Simulation summary

crystal	space group	case	theory	result
Ni<sub>3</sub>Fe<sub>5</sub>B<sub>4</sub>	Amm2	neutral iron-on-nickel antisite (Fe<sub>Ni</sub>) (next to 4 B, 5 Fe and 6 Ni), 36-atom supercell	PBEsol	density of states within about 0.4 eV of the Fermi level 0.817 states/eV per atom; spin polarisation near the Fermi level -20.90 %; net spin moment of the cell 28.08 μB; largest spin moment on one atom 1.867 μB
ZnFe<sub>8</sub>	I4/mmm	neutral iron vacancy (V<sub>Fe</sub>) (14-fold site), 27-atom supercell	PBEsol	density of states within about 0.4 eV of the Fermi level 1.004 states/eV per atom; spin polarisation near the Fermi level 2.84 %; net spin moment of the cell 50.18 μB; largest spin moment on one atom 2.401 μB
Zr4NbN4	I4/m	neutral Zr interstitial, 36-atom cell	HSE06	density of states within about 0.4 eV of the Fermi level 0.289 states/eV per atom
HfNb7Al2C6	P3m1	B substituting for C (site 6 of 6), 16.7% B	rMS-RPBEl	density of states within about 0.4 eV of the Fermi level 0.245 states/eV per atom
ZnPt<sub>2</sub>LaSi	P4/nmm	aluminum incorporated on the zinc sublattice (Al<sub>Zn</sub>), doped with 12.5% aluminum	r²SCAN+SOC	density of states within about 0.4 eV of the Fermi level 0.638 states/eV per atom
Ni<sub>2</sub>SnSe<sub>3</sub>	P-3m1	-	r2SCAN	density of states within about 0.4 eV of the Fermi level 0.539 states/eV per atom; shear modulus (Hill average) 27.60 GPa; Young's modulus (Hill average) 72.23 GPa; elastic constant C11 116.6 GPa; elastic constant C12 50.94 GPa; elastic constant C13 44.17 GPa
In<sub>3</sub>Tl<sub>3</sub>Au<sub>6</sub>Ba<sub>2</sub>	Pm	-	PBEsol	density of states within about 0.4 eV of the Fermi level 0.374 states/eV per atom; highest zone-centre vibration of the computed cell 146.5 cm⁻¹; energy of mixing from BaAu3In3 and BaAu3Tl3 in the Pmmn structure 3.197 meV/atom; Poisson's ratio (Hill average) 0.342; longitudinal speed of sound in a polycrystal 2.846 km/s; transverse speed of sound in a polycrystal 1.395 km/s
Cu<sub>9</sub>YMg<sub>2</sub>	R-3m	gold incorporated on the copper sublattice (Au<sub>Cu</sub>) (site 1 of 3), doped with 3.7% gold	PBEsol	density of states within about 0.4 eV of the Fermi level 0.428 states/eV per atom
Zn<sub>3</sub>Mg<sub>4</sub>	R-3	copper incorporated on the magnesium sublattice (Cu<sub>Mg</sub>) (next to 8 Mg and 6 Zn), 1/16 substitution	HSE06	density of states within about 0.4 eV of the Fermi level 0.261 states/eV per atom
SnPdPt<sub>6</sub>	P4/mmm	silicon incorporated on the tin sublattice (Si<sub>Sn</sub>), 1/4 substitution	PBEsol	density of states within about 0.4 eV of the Fermi level 0.990 states/eV per atom
GeSi<sub>7</sub>C<sub>7</sub>Sn	Cm	neutral carbon vacancy (V<sub>C</sub>) (site 5 of 7), 48-atom supercell	PBEsol	density of states within about 0.4 eV of the Fermi level 0.042 states/eV per atom
IrCuAl2	Cmme	-	r²SCAN+SOC	density of states within about 0.4 eV of the Fermi level 0.082 states/eV per atom
ordered SrMg<sub>0.25</sub>Zn<sub>0.75</sub>	Pmm2	neutral zinc vacancy (V<sub>Zn</sub>) (7-fold site), 32-atom supercell	r2SCAN	density of states within about 0.4 eV of the Fermi level 0.850 states/eV per atom
AlFe<sub>2</sub>Si	Pm-3m	neutral silicon-on-aluminum antisite (Si<sub>Al</sub>) (8-fold site), 32-atom supercell	r2SCAN	density of states within about 0.4 eV of the Fermi level 0.746 states/eV per atom
W<sub>4</sub>TaSi<sub>10</sub>	I4/mmm	rhenium incorporated on the tungsten sublattice (Re<sub>W</sub>) (site 1 of 2), doped with 25% rhenium	HSE06	density of states within about 0.4 eV of the Fermi level 0.165 states/eV per atom
Al<sub>5</sub>MoTi<sub>2</sub>	P4/mmm	-	r²SCAN+SOC	density of states within about 0.4 eV of the Fermi level 0.608 states/eV per atom
ZnNb<sub>3</sub>	Pm-3n	neutral zinc vacancy (V<sub>Zn</sub>), 32-atom supercell	PBEsol	density of states within about 0.4 eV of the Fermi level 1.251 states/eV per atom
SrY4Se5	R-3m	Lu substituting for Y (site 2 of 2), 6.25% Lu	vdW-DF	density of states within about 0.4 eV of the Fermi level 0.418 states/eV per atom
Al<sub>3</sub>Cu<sub>2</sub>RhHf<sub>3</sub>	P31m	-	r²SCAN-L	density of states within about 0.4 eV of the Fermi level 0.614 states/eV per atom
AgCuIn4	Cccm	neutral Ag-on-Cu antisite, 36-atom cell	r²SCAN+SOC	density of states within about 0.4 eV of the Fermi level 0.336 states/eV per atom
Pd<sub>5</sub>TiSi	P4/mmm	neutral palladium-on-titanium antisite (Pd<sub>Ti</sub>), 28-atom supercell	v2-sregTM	density of states within about 0.4 eV of the Fermi level 0.359 states/eV per atom
AlGa<sub>4</sub>Co	I4/mcm	zinc incorporated on the aluminum sublattice (Zn<sub>Al</sub>), 1/4 substitution	LDA	density of states within about 0.4 eV of the Fermi level 0.432 states/eV per atom
In<sub>5</sub>ZnCa	P4/mmm	sodium incorporated on the calcium sublattice (Na<sub>Ca</sub>), 1/4 substitution	r2SCAN	density of states within about 0.4 eV of the Fermi level 0.409 states/eV per atom
Ti<sub>2</sub>Hf<sub>4</sub>CN<sub>5</sub>	P3m1	neutral carbon vacancy (V<sub>C</sub>), 48-atom supercell	r2SCAN	density of states within about 0.4 eV of the Fermi level 0.326 states/eV per atom